{"formula": "a 2-atom Al cluster on bare β-Si3N4(0001)", "case": "lowest form found, unreacted with the surface", "xc": "r2SCAN+rVV10", "remark": "this method missed its lab check; the surface is metastable, as it has a lower form", "E_form per atom (vs. bulk metal) [eV]": -0.66, "E_bind per atom, free-atom reference (positive = stable) [eV]": 4.40}
{"formula": "reaction SiH2Cl2* → SiH2Cl* + Cl* on Ru/Si-terminated CsCl-type RuSi(110)", "xc": "RPBE//rev-vdW-DF2", "remark": "not checked against measurements", "energy of reaction with all species adsorbed separately [eV]": 0.38}
{"formula": "methylated a-SiO2 (SiOCH model) with 2.8 Si-CH3 and 1.4 OH per nm²", "case": "dichlorodimethylsilane adsorbed, lateral cell area: 1.45 nm²", "xc": "transition-state theory on optB88-vdW//r2SCAN+rVV10", "remark": "not checked against measurements; one patch of a glass that a learned potential made; the slab may have a lower form", "Arrhenius activation energy for molecular desorption (250 °C) [eV]": 0.66, "log10(k_des/s⁻¹) for molecular desorption at 150 °C": 8.5, "log10(k_des/s⁻¹) for molecular desorption at 250 °C": 10.1, "log10(k_des/s⁻¹) for molecular desorption at 350 °C": 11.1, "log10(k_des/s⁻¹) for molecular desorption at 450 °C": 11.8}
{"formula": "amorphous InGaZnO4", "case": "In atom (bonded to 6 O; 3.87 Å from the defect) at interstitial H (charge -1; as H on metal; nearest metals Zn at 1.6 Å, In at 2.1 Å, Zn at 2.8 Å, In at 3.0 Å and Ga at 3.3 Å)", "xc": "r²SCAN", "remark": "such values missed their lab check, which had only other elements; a learned potential made the glass; usually not the lowest form at this charge", "¹¹⁵In C_Q [MHz]": 290, "EFG asymmetry parameter η": 0.55}
{"formula": "third transition state in the aqueous cleavage of the Ge-H bond of GeF3-H by HF2⁻", "case": "3 further explicit waters, etchant at 1 mol/L, associative path; at this point: Ge-H breaks and H transfer", "xc": "ωB97M-V/SMD//B3LYP-D4", "Ge(central)–H(leaving) Wiberg index": 0.24, "intrinsic atomic orbital (IAO) charge on the Ge center [e]": 1.85, "IAO partial charge of the leaving hydrogen atom [e]": -0.12}
{"formula": "dissociative attachment of a free electron to FeBr(CO) (gas phase, products Fe(CO)⁻ and Br)", "xc": "CCSD(T)//ωB97X-D3(BJ)", "remark": "not checked against measurements", "reaction threshold energy from thermochemistry at 0 K [eV]": 3.17}
{"formula": "substitutional Cl at the O site in a-InGaZnO with In:Ga:Zn = 3:1:1", "case": "at an O position whose bonds measured 1.85 and 1.95 Å to Ga and 2.16 Å to In before the defect was introduced", "xc": "HSE", "remark": "a learned potential made the glass; not checked against measurements; one site in one model", "V_O filling energy per ½Cl2 (charge 0 vacant, +1 occupied, ε_F at the CBM, negative if energy is released) [eV]": -2.82, "V_O filling energy per ½Cl2 (charge +2 vacant, +1 occupied, ε_F at the CBM, negative if energy is released) [eV]": -0.42}
{"formula": "Rh(c-C(CHCH3)CHCHCHCH)* → Rh* + c-C(CHCH3)CHCHCHCH* on Rh(111)", "xc": "rev-vdW-DF2", "remark": "this method missed its lab check", "activation energy (E_a) relative to the adsorbed reactant state [eV]": 0.33}
{"formula": "gaseous Cu(OH)⁺", "case": "doublet, cation of: hydroxocopper", "xc": "ωB97X-D3(BJ)", "Cu–O distance [Å]": 1.821}
{"formula": "near-interfacial V_O in an amorphous HfO2/Al2O3 bilayer, both layers amorphous", "case": "at a depth of 5.2 Å in amorphous HfO2 from interface 2, 4-fold coordinated by Hf", "xc": "HISS", "remark": "one site in one model; a lower structure may be missing; the same calculation in HSE06 missed its lab check", "(+2/0) charge transition level above the VBM of amorphous HfO2 [eV]": 4.46}
{"formula": "4H-SiC (P63mc) at a substitutional Ge doping level of 7.6×10²⁰/cm³ (1.56% of Si lattice sites)", "case": "periodic array of neutral dopants, site beside 4 C (hexagonal), at the undoped r2SCAN lattice, site symmetry 3m", "xc": "r²SCAN", "remark": "not checked against measurements; another form is close in energy, and other methods may prefer it", "lattice strain parallel to c on releasing the cell constraint [%]": 0.077, "stress-free strain perpendicular to c [%]": 0.077, "solute lattice expansion coefficient (linear strain per solute number density) [Å^3]": 1.02, "calculated bandgap variation arising from impurity-induced lattice strain alone [eV]": 0.000}
{"formula": "the reaction CH3N(C)CH3* → N(CH3)2* + C* on Al/Ni-terminated NiAl(110)", "xc": "r2SCAN+rVV10//rev-vdW-DF2", "remark": "the same calculation in rev-vdW-DF2 missed its lab check", "activation energy (E_a) relative to the adsorbed reactant state [eV]": 1.01}
{"formula": "wurtzite AlN with 8.33% Zn and 8.33% Si on the cation sublattice", "case": "(0001) film, equibiaxial strain +1%, one SQS realization (Al40Zn4Si4N48), single polarization domain", "xc": "GGA-PBEsol", "remark": "not checked against measurements", "33 component of the piezoelectric stress tensor e [C/m2]": 1.68, "31 component of the piezoelectric stress tensor e [C/m2]": -0.55, "15 component of the piezoelectric stress tensor e [C/m2]": -0.27, "effective e31 of a clamped film [C/m2]": -1.10}
{"formula": "Si(100)-(2×1):H with one H per dimer atom", "case": "etch step (*O)(*Si)(*SiH)SiF + HF(g) → (*Si)(*SiH)SiF2···*OH (HF adding across the Si-O back bond; O inserted in one of its back bonds), periodic slab with a lateral area of 1.18 nm²", "xc": "transition-state theory on rev-vdW-DF2//r2SCAN+rVV10", "remark": "r2SCAN+rVV10 missed its lab check on barriers", "log10 reaction rate (s⁻¹ per free site, from gas, 1 Torr, 25 °C)": -8.2, "log10 reaction rate (s⁻¹ per free site, from gas, 1 Torr, 250 °C)": -3.5, "log10 reaction rate (s⁻¹ per free site, from gas, 1 Torr, 600 °C)": -1.0, "decadic logarithm of the barrier-crossing rate constant in s⁻¹ from the adsorbed state at 25 °C": -4.7, "decadic logarithm of the barrier-crossing rate constant in s⁻¹ from the adsorbed state at 250 °C": 2.4, "decadic logarithm of the barrier-crossing rate constant in s⁻¹ from the adsorbed state at 600 °C": 6.2}
{"formula": "short-circuited SrRuO3/PbTiO3/SrRuO3 (001) capacitor with a tetragonal P4mm film and RuO2-terminated electrodes", "case": "25-cation-layer film, PbO termination, SrRuO3 (cubic perovskite) strained to the film lattice, abrupt monodomain model", "xc": "HSE06 band edges on the r2SCAN+rVV10 line-up", "remark": "this method missed its lab check; carriers spilled into the film in r2SCAN+rVV10, so barriers and fields reflect a pinned band edge, not the interface", "n-type SBH (polarization away from the interface) [eV]": 1.84, "Φ_n (P pointing toward the interface) [eV]": 0.44, "Schottky barrier for holes Φ_Bp (P away from the contact) [eV]": 1.06, "p-type Schottky barrier with polarisation pointing towards the interface [eV]": 2.46}
{"formula": "SiH2Br2* on Mo(111)", "xc": "detailed balance with unit sticking on r2SCAN+rVV10//rev-vdW-DF2", "remark": "the same calculation in rev-vdW-DF2 missed its lab check on binding energies; some starts fell apart, so it may be short-lived", "desorption rate constant at 200 °C, log10(k/s⁻¹)": 5.8, "desorption rate constant at 300 °C, log10(k/s⁻¹)": 7.5, "desorption rate constant at 400 °C, log10(k/s⁻¹)": 8.7}
{"formula": "short-circuited Al(111)/wurtzite Al0.67Sc0.33N(0001)/Al(111) capacitor", "case": "16 cation monolayers, alloy ordered with zigzag chains of the minor cation, misfit taken up by straining the fcc Al, atomically abrupt interfaces, no domain walls, numbering starts at the interface with negative polarization charge", "xc": "r2SCAN+rVV10", "remark": "not checked against measurements; an electrode reconstructed", "average cation charge from Bader analysis in cation layer 13 [e]": 2.23, "average cation charge from Bader analysis in cation layer 14 [e]": 2.23, "average cation charge from Bader analysis in cation layer 15 [e]": 2.23, "average cation charge from Bader analysis in cation layer 16 [e]": 2.06}
{"formula": "tetragonal (P4mm) BaTiO3(001) sandwiched between short-circuited Rh(001) electrodes", "case": "17 cation planes thick, ending in BaO, fcc Rh strained to fit the film, abrupt single-domain model, planes counted from the interface that the polarization points away from", "xc": "r2SCAN+rVV10", "remark": "not checked against measurements", "out-of-plane polar cation–anion displacement in cation layer 13 [Å]": 0.15, "out-of-plane polar cation–anion displacement in cation layer 14 [Å]": 0.15, "out-of-plane polar cation–anion displacement in cation layer 15 [Å]": 0.15, "out-of-plane polar cation–anion displacement in cation layer 16 [Å]": 0.15, "out-of-plane polar cation–anion displacement in cation layer 17 [Å]": 0.16}
{"formula": "zb-AlN supercell whose cation sublattice is 8.33% hafnium and whose anion sublattice is 8.33% carbon", "case": "fully relaxed, single Al44Hf4C4N44 SQS", "xc": "LDA", "remark": "not checked against measurements", "cell length a [Å]": 4.402}
{"formula": "the gas-phase dissociation CCl2Br2 → CClBr2 + Cl", "xc": "ωB97M-V//ωB97X-D3(BJ)", "remark": "not checked against measurements", "BDE(0 K) [eV]": 2.94}
{"formula": "asymmetric 21.8° grain boundary (1 -5 3)/(1 -17 5) (Σ21) in fcc Ir", "xc": "RPBE", "remark": "not checked against measurements", "GB energy [J m-2]": 1.57}
{"formula": "Σ13 (001) twist grain boundary in fcc Cu", "xc": "r²SCAN", "maximum interstitial hole radius (hole center to nearest nucleus) [Å]": 1.90}
{"formula": "product complex of the gas-phase ligand exchange Ir(MeCp)(chd) + Al(CH3)3 → Ir(CH3)(chd) + Al(MeCp)(CH3)2", "case": "singlet; chd: 1,3-cyclohexadiene", "xc": "PBE0-D3(BJ)//ωB97X-D3(BJ)", "remark": "not checked against measurements", "relative enthalpy ΔH at 298 K (isolated reactants taken as zero) [kJ/mol]": 17.4}
{"formula": "gaseous PtF4⁺", "case": "quartet, cation of: platinum tetrafluoride", "xc": "PBE0-D3(BJ)//ωB97X-D3(BJ)", "remark": "the doublet is spin-contaminated, so the true gap may differ much", "ΔE_el(quartet → doublet) [eV]": 0.38}
{"formula": "wurtzite aluminum nitride", "sg": "P63mc", "case": "Ti(i) defect", "xc": "HSE", "remark": "a lower state may be missing; less sure for a partly filled d or f shell; the host's gap may be too narrow; this method missed its lab check", "(+1/0) CTL above the VBM [eV]": 4.88, "(+1/0) CTL below the CBM [eV]": 0.71}
{"formula": "a-InGaZnO (In:Ga:Zn = 4:1:1)", "case": "metal with a share of the trapped electrons at interstitial H (charge -1; with two electrons trapped on metals)", "xc": "LAK on r2SCAN geometries", "remark": "such values missed their lab check, which had only other elements; a learned potential made the glass; some sites may ionize in a larger cell; some sites aren't minima in HSE06; most sites include a lasting rearrangement of the glass; most sites are probably less stable than at charge +1", "absolute value of C_Q(¹¹⁵In), averaged over 23 In-occupied sites [MHz]": 271, "minimum magnitude of the ¹¹⁵In quadrupolar coupling constant C_Q over 23 In sites [MHz]": 149, "max abs(C_Q) for ¹¹⁵In over 23 sites where that atom is In [MHz]": 375, "1σ scatter of absolute ¹¹⁵In C_Q values over 23 sites occupied by In [MHz]": 57, "site-averaged magnitude of C_Q for ¹¹⁵In coordinated to 3 O (4 sites) [MHz]": 328, "site-averaged magnitude of C_Q for ¹¹⁵In coordinated to 4 O (15 sites) [MHz]": 256}
{"formula": "bixbyite indium sesquioxide", "case": "Ti(In)-V(In), charge -1, spin 1/2, on the In site with 6 O at a mean 2.18 Å and the In site with 6 O at a mean 2.19 Å, about C1 symmetry, nucleus: O with 3 In at 2.20 to 2.27 Å, with the most spin", "xc": "HSE", "remark": "this charge is never the stable one", "integrated p spin density inside the atomic PAW sphere [electrons]": 0.691}
{"formula": "gaseous AlCl2Br", "case": "name: bromodichloroaluminium", "xc": "CCSD(T)//ωB97X-D3(BJ)", "VIE [eV]": 11.41, "first adiabatic ionization energy [eV]": 10.99}
{"formula": "gas-phase ion-pair formation e⁻ + Hguan → guan⁺ (rearranged) + H⁻ + e⁻", "case": "parent molecule: N,N'-diisopropyl-N'',N''-dimethylguanidine, guan: the neutral radical of the N,N'-diisopropyl-2-dimethylamidoguanidinato ligand", "xc": "B2GP-PLYP-D3(BJ)//ωB97X-D3(BJ)", "remark": "not checked against measurements", "reaction threshold energy from thermochemistry at 0 K [eV]": 8.91}
{"formula": "α-aluminum trifluoride", "case": "O(i) defect", "xc": "r2SCAN with HSE06 band edges", "remark": "a lower state may be missing", "no-phonon line energy for hole trapping by the defect in charge state -1 [eV]": 6.02, "relaxation energy for hole capture in charge state -1 [eV]": 3.04, "mean phonon energy of the q → q + 1 hole-capture transition with q = -1 [meV]": 54, "lower bound on the electron–phonon coupling strength (Huang–Rhys S) for hole capture at defect charge -1": 56.0, "crossing-point barrier for nonradiative multiphonon hole capture by the center in charge state -1 [eV]": 0.73, "free-to-bound emission linewidth at 300 K (hole capture in charge state -1) [eV]": 1.08}
{"formula": "gas-phase dissociation NHSiMe3 → SiMe3 + NH", "case": "parent molecule: trimethylsilylaminyl radical", "xc": "CCSD(T)//ωB97X-D3(BJ)", "remark": "not checked against measurements", "BDE(0 K) [eV]": 3.90}
{"formula": "the Σ19 (32-50)[0001] symmetric tilt grain boundary in hcp Zr", "xc": "GGA-PBEsol", "remark": "the same calculation in r2SCAN missed its lab check; a lower structure may exist; may depend on the cell's size", "GB energy [J m-2]": 0.462}